Simulation summary

Task: estimate the B3LYP-D4/C-PCM result for the first transition state in the aqueous cleavage of the Si-Si bond of SiHF-Si on an edge of a ten-atom cage cut from silicon and capped with H, as on a (100) face (a cluster model of silicon) by HF with H3O⁺ (3 further explicit waters, etchant at 1 mol/L, its parts already together, associative path; at this point: Si-F forms and H transfer).
Answer: Si–Si distance to the leaving group 2.350 Å, magnitude of the imaginary wavenumber 164 cm^-1, Si···F distance for the bond being formed 2.152 Å and ∠(forming bond, bond to LG) 87 °

Q: What does transition-state theory on rev-vdW-DF2//r2SCAN+rVV10 give for the reaction AsH3(g) + Cl* → AsH2* + HCl(g) (exchange with a surface group; the molecule's H atom bonds to the surface group's Cl atom, and the rest of the molecule stays on the surface) at a surface Ga atom on otherwise uncovered (110) surface of GaAs (H* on an As next to the site, 1.35 nm² cell) (remark: not checked against measurements; the barrier may be largely the molecule's release from another site; the products lie above the transition state)?
A: The base-10 logarithm of the per-site rate (s⁻¹, per free site) of barrier crossing from the gas at 1 Torr and 400 °C is -2.0, the base-10 logarithm of the per-site rate (s⁻¹, per free site) of barrier crossing from the gas at 1 Torr and 550 °C is -1.2, the base-10 logarithm of the per-site rate (s⁻¹, per free site) of barrier crossing from the gas at 1 Torr and 700 °C is -0.6, the log10 k (s⁻¹) for barrier crossing from the adsorbed state, 400 °C is 3.9, the log10 k (s⁻¹) for barrier crossing from the adsorbed state, 550 °C is 5.4 and the log10 k (s⁻¹) for barrier crossing from the adsorbed state, 700 °C is 6.5.

Task: estimate the PBEsol + non-self-consistent spin-orbit coupling on rescaled r2SCAN geometries result for a free-standing 1.01 nm thick (110) film of Nb3Al (space group Pm-3n) (11 atomic layers, both faces Nb-terminated and cut 0.92 Å above the next Al layer, 300 K, current along [1-10]) (remark: not checked against measurements; functionals differ widely on its moments).
Answer: ballistic conductance per unit width for a Fermi level shift of -0.2 eV 9.30 G₀/nm, ballistic conductance per unit width for a Fermi level shift of -0.1 eV 8.75 G₀/nm, ballistic conductance per unit width for a Fermi level shift of +0.1 eV 6.36 G₀/nm and ballistic conductance per unit width for a Fermi level shift of +0.2 eV 3.96 G₀/nm

Task: estimate the DD-r2SCAN result for carbon on the aluminum site in wurtzite AlN (total spin moment of 1 μB in the +2 charge state and 0 μB in the +1 charge state) (remark: one vibration describes it poorly; from an extrapolated curve; such barriers missed their lab check, and real ones can be far lower).
Answer: Marcus activation energy for hole capture by the defect in charge state +1 0.11 eV

Q: What does HSE06-D3(BJ)//r2SCAN+rVV10 give for the etch step (*Ge)SiH(OH)2 + HF(g) → *GeH + SiHF(OH)2(g) (HF breaking the last Si-Ge back bond) on hydrogen-terminated germanium (111) with one Ge-H bond per top-layer atom (lateral cell size: 1.25 nm²) (remark: not checked against measurements)?
A: The ΔE_ads prior to reaction (< 0 when bound) is -0.44 eV, the reaction energy from separated reactants to separated products is -0.99 eV, the relative energy of the adsorbed product state (separated reactants = 0) is -1.22 eV and the E_des of the gaseous product is 0.23 eV.

Q: What does HSE06 hybrid DFT give for a silver interstitial in monoclinic HfO2 (space group #14) (charge +2, spin 1/2, about Ci symmetry, nucleus: Hf with 7 O at 2.02 to 2.31 Å, 3.31 Å from the atom with the most spin, mean of 2 alike)?
A: The local spin population from Voronoi analysis is -0.001 electrons and the integrated d spin density inside the atomic PAW sphere is -0.001 electrons.

Q: What does RPBE//rev-vdW-DF2 give for the reaction NiCl2* + Zn* → NiCl* + ZnCl* on Ni(111) (remark: this method puts whole depositions too far uphill)?
A: The reaction energy E_rxn, non-interacting separate adsorbates is -0.14 eV.

Task: estimate the ωB97X-V result for the activated complex of the insertion RuCl2(CO)3(g) + SiCl2(g) → Ru(SiCl3)Cl(CO)3(g) (singlet PES, step 2/2).
Answer: distance between the Ru and Cl atoms whose bond is broken in the reaction 3.30 Å, Mayer bond index of the Ru-Cl bond that the reaction cleaves 0.10, Ru–Si distance (bond formed in the reaction) 2.30 Å, Ru-Si Mayer bond order (bond formed by the reaction) 0.97, Si–Cl distance (bond formed in the reaction) 2.06 Å and Si-Cl Mayer bond order (bond formed by the reaction) 1.13

Q: What does ωB97M-V/SMD//B3LYP-D4 with no outer waters give for Fe(C5H11NO2S)(OH)(H2O)4²⁺ (aq) (octahedral, sextet, ligand bound by 1 carboxyl O, protonated at amine N; ligand, in any protonation state: L-methioninate)?
A: The q_IAO(Fe) is 1.91 e, the intrinsic atomic orbital charge on the L-methioninate ligand is 0.27 e, the mean net charge per inner-sphere water molecule in the intrinsic atomic orbital basis is 0.10 e, the hydroxide ligand IAO charge is -0.57 e, the net atomic charge of the most positive H from IAO population analysis is 0.444 e and the spin population ρs(Fe) is 4.31.

Task: estimate the optB88-vdW//rev-vdW-DF2 result for the elementary step RuOF4* → RuOF3* + F* on NH-covered Ru(0001) with 7.9 preadsorbed NH per nm² (periodic surface cell of 1.02 square nanometres) (remark: the same calculation in rev-vdW-DF2 missed its lab check on clean surfaces' barriers; the layer rearranges into a higher form than its reference, and a lower one may exist; the barrier may be too high, as the path starts above the reactants' lowest state).
Answer: activation energy from the adsorbed reactant 0.72 eV

Task: estimate the rev-vdW-DF2 result for an adlayer of AlF on Rh(100) (1.16 nm² cell).
Answer: work function at an adsorbate density of 12.0 nm⁻² 5.80 eV, mean atoms-in-molecules (Bader) net charge per adsorbate at 12.0 per square nanometre 1.24 e, work function at an adsorbate density of 13.8 nm⁻² 5.50 eV and mean atoms-in-molecules (Bader) net charge per adsorbate at 13.8 per square nanometre 1.24 e

Task: estimate the r2SCAN ΔSCF on HSE06+D3(BJ) geometries result for an added F atom (bonded to 2 Hf at 2.08 to 2.13 Å with an angle of 105°; 1.4 Å into the amorphous HfO2 from the interface) at an O dangling bond (backed by two Hf) with F in place of the O (charge 0; 1.4 Å into the amorphous HfO2 from the interface) in a stack of amorphous HfO2/monolayer WSe2 stack (remark: atoms' shifts narrowly missed their lab check; one small model of the interface).
Answer: F 1s BE with respect to the VBM of monolayer WSe2 (calibrated to one measured peak) 684.93 eV

Q: What does r2SCAN+rVV10 give for the reaction GaCH3(g) → GaCH3* (adsorption of a growth species) on clean Si(111)-2×2 with adatoms (1.54 nm² cell) (remark: not checked against measurements; includes a rearrangement of the surface)?
A: The adsorption energy (negative values indicate binding) is -2.38 eV.

Q: What does r2SCAN meta-GGA give for a magnesium–lithium defect pair (Mg(Ga)–Li(Ga)) in wurtzite GaN (total spin moment of 2 μB in the -1 charge state and 1 μB in the -2 charge state) (remark: the pair isn't bound at some charges; such barriers missed their lab check, and real ones can be far lower)?
A: The Marcus activation energy for hole capture by the defect in charge state -2 is 0.13 eV.

Task: estimate the harmonic transition-state theory on optB88-vdW//rev-vdW-DF2 result for the reaction Al(acac)Cl* → Al(acac)* + Cl* on Al/Cu-terminated θ-CuAl2(101) (acac: acetylacetonate) (remark: the same calculation in rev-vdW-DF2 missed its lab check on barriers).
Answer: log10 kf(200 °C) in s⁻¹ 6.0, log10 kf(300 °C) in s⁻¹ 7.5 and log10 kf(400 °C) in s⁻¹ 8.5

Task: estimate the PBE0-D3(BJ)/SMD//B3LYP-D4 result for the aqueous oxidation of the Si-H bond of Si(SiH3)(OH)2-H (a cluster model of silicon) by H2O2 with HCl (3 further explicit waters, etchant at 1 mol/L, its parts already together, multistep oxidation) (remark: this method missed its lab check).
Answer: ΔG‡ at 25 °C (maximum rise in G from the reactants or any prior minimum) 93.3 kJ/mol and log10 of the per-bond transition state theory rate in s⁻¹ at 25 °C with 1 M preformed etchant complex -3.6

Q: What does optB86b-vdW on r2SCAN geometries give for rhenium on the silicon site in cubic Mo3Si (space group #223) (remark: not checked against measurements)?
A: The defect formation energy of dissolved Re, chemical potentials fixed by bulk Re and bulk Si is 1.91 eV.

Task: estimate the r2SCAN+rVV10//rev-vdW-DF2 result for CH3* → CH2* + H* on Al/Ru-terminated RuAl(110) (remark: the same calculation in rev-vdW-DF2 missed its lab check; the slab's lower magnetic state isn't used).
Answer: activation energy from the adsorbed reactant 0.31 eV

Q: What does PBEsol on HSE06 geometries give for interstitial Ir in α-Al2O3 (space group R-3c) (charge 0, spin 1/2, about C1 symmetry, nucleus: Ir with 5 O at 2.01 to 2.48 Å and 1 Al at 2.18 Å, part of the defect and with the most spin) (remark: this charge is never the stable one)?
A: The local spin population from Voronoi analysis is 0.692 electrons.

Q: What does RPBE//rev-vdW-DF2 give for the reaction H2* → 2 H* on Mo(321) precovered with 6.3 I per nm² (1.11 nm² cell) (remark: not checked against measurements; an adsorbed state may be short-lived)?
A: The reaction energy E_rxn, non-interacting separate adsorbates is -0.92 eV.

Task: estimate the HSE06 hybrid DFT result for W on Hf's site next to interstitial O in HfZrO4 (space group Pc) (polar orthorhombic phase, Hf and Zr in alternate (001) planes, charge -2, spin 1, about C1 symmetry, nucleus: O with 1 W at 2.08 Å, 2 Zr at 2.13 to 2.30 Å and 1 Hf at 2.24 Å, 2.08 Å from the atom with the most spin).
Answer: Fermi contact hyperfine coupling a_iso of ¹⁷O -0.27 MHz, anisotropic ¹⁷O hyperfine coupling constant b (A∥ = a + 2b) 2.70 MHz, ¹⁷O quadrupole coupling constant -2.71 MHz, quadrupolar asymmetry parameter ηQ 0.41, local spin population from Voronoi analysis 0.062 electrons and site-projected net spin of p character (PAW sphere) 0.016 electrons

Q: What does r2SCAN+rVV10 give for a shorted parallel-plate capacitor made of (0001)-oriented WZ GaN and (111)-oriented, nitrogen-terminated VN electrodes (8 cation planes thick, rock-salt VN strained to fit the film, abrupt single-domain model, at the interface that the polarization points toward) (remark: not checked against measurements; an electrode reconstructed)?
A: The surface density of contacts between the film's Ga and the electrode's N is 11.4 per nm², the d_min(Ga_film–N_electrode) is 1.92 Å, the mean interfacial bond length between film Ga and electrode N is 2.03 Å, the surface density of contacts between the film's Ga and the electrode's V is 9.8 per nm², the shortest contact distance between film Ga and electrode V atoms is 2.92 Å and the mean interfacial bond length between film Ga and electrode V is 3.09 Å.

Q: What does r2SCAN meta-GGA give for Mn replacing Ni at the Σ9 (221) symmetric tilt boundary about [1-10] in CsCl-type NiAl (replacing the least crowded nickel atom, one solute atom for every 0.74 nm²) (remark: not checked against measurements)?
A: The E_seg vs. substitutional solute in bulk NiAl (E_seg < 0: segregation favored) is -0.28 eV.

Q: What does B2GP-PLYP-D3(BJ)//ωB97X-D3(BJ) give for the gas-phase dissociative electron attachment e⁻ + Cr(CO)4(PH3) → Cr(CO)4⁻ + PH3 (remark: not checked against measurements; spin-contaminated)?
A: The thermodynamic threshold energy at 0 K is -0.06 eV.

Q: What does r2SCAN meta-GGA give for an oxygen–hydrogen defect pair (O(i)–H(i)) in cubic Y2O3 (charge -1, C1 symmetry, local vibrational mode: the highest of 5, mainly a stretch of O-H)?
A: The fraction of the mode's kinetic energy localized on the defect's H atom is 0.92, the fraction of the mode's kinetic energy localized on the defect's O atom is 0.07 and the tilt of the defect H atom's oscillation direction away from ⟨110⟩ is 25 °.

Q: What does RPBE//rev-vdW-DF2 give for the reaction CHNH* → CNH* + H* on Al-terminated D023-ZrAl3(110) (remark: a much lower path may exist)?
A: The activation energy from the adsorbed reactant is 1.40 eV.

Task: estimate the LC-ωPBE-D3(BJ)/SMD//B3LYP-D4 result for aqueous Si-O scission with F⁻ as the etching species (SiF3-OSi(OH)3 cluster for SiO2) (6 extra explicit H2O, [etchant] = 1 M, associative pathway) (remark: this method missed its lab check; the change with temperature is unreliable).
Answer: log10(k_Eyring/s⁻¹) per bond at 80 °C with 1 mol/L etchant 8.3

Task: estimate the PBE0-D3(BJ) on r2SCAN+rVV10 geometries result for the reaction Si-C + HCl → Si-Cl + H-C of one molecule with one Si-C bond in amorphous SiOCN containing 11 atomic percent hydrogen (modeled as Si40O40N18C10H14) (single typical site: bond length 1.88 Å, Si under attack with 2 O and 2 C neighbors, departing C with 2 H and 2 Si neighbors and angles to the bond of 106°, 107° and 120°) (remark: not checked against measurements; the glass is a bond-switching model).
Answer: energy of the unreacted molecule adjacent to the bond vs. the isolated molecule and guest-free glass -0.47 eV

Q: What does PBEsol at r2SCAN's lattice give for a scandium–nitrogen defect pair (Sc(Mg)–N(O)) in rock-salt MgO (charge 0, C4v symmetry, local vibrational mode: the only one, mainly a stretch of Sc-N) (remark: its lab check passed, but had no case like this)?
A: The harm. freq. is 732 cm^-1.

Q: What does PBE0-D3(BJ)/SMD//B3LYP-D4 give for Si-Ge oxidation in Si(GeH3)2(OH)-GeH3 (cluster model for SiGe) by peroxyethanoic acid with added HF, aqueous (stepwise oxidation by 1 molar preassociated etchant with 3 added explicit waters) (remark: this method missed its lab check)?
A: The free energy of the pre-reaction complex with respect to the isolated reactants at 25 °C is 11.1 kJ/mol, the free energy of TS1 (Si–O formation with H transfer) relative to the isolated reactants at 25 °C is 75.4 kJ/mol, the free energy ΔG of the reaction intermediate referenced to infinitely separated reactants (adduct, 25 °C) is 68.2 kJ/mol, the TS2 Gibbs energy relative to the reactant asymptote, Ge-O forming, Si-Ge breaking, O-O breaking, 2 H transfers, 25 °C is 72.5 kJ/mol and the G_rel of the product complex (25 °C, reference: infinitely separated reactants) is -417.3 kJ/mol.

Q: What does r2SCAN+rVV10//rev-vdW-DF2 give for the reaction Al(CH3CH(CH2)CH3)3* → Al(CH3CH(CH2)CH3)2* + CH3CH(CH2)CH3* on Al/Sc-terminated Al3Sc(111) precovered with 2.0 (MeCp) per nm² (periodic surface cell of 2.03 square nanometres) (remark: the same calculation in rev-vdW-DF2 missed its lab check on clean surfaces' barriers; the surface itself rearranges; any barrier to entering the layer is left out)?
A: The ETS − E(gas-phase reactant) is -1.03 eV.

Task: estimate the r2SCAN+rVV10 result for Sn_W–H_ad complex in free-standing monolayer 2H-WSe2 (remark: the same atoms are lower as another defect; a lower bound, as the guest's own compounds aren't counted; not checked against measurements).
Answer: E_f^0 under W-rich growth, Sn from α-Sn, H from gas-phase H2 4.47 eV and E_f^0 under Se-rich growth, Sn from α-Sn, H from gas-phase H2 2.85 eV